the gas-phase reaction Ag(OEt) → Ag + OEt
functional: CCSD(T)//PBE0-D3(BJ)
remark: not checked against measurements
bond-breaking enthalpy at 298 K: 185.5 kJ/mol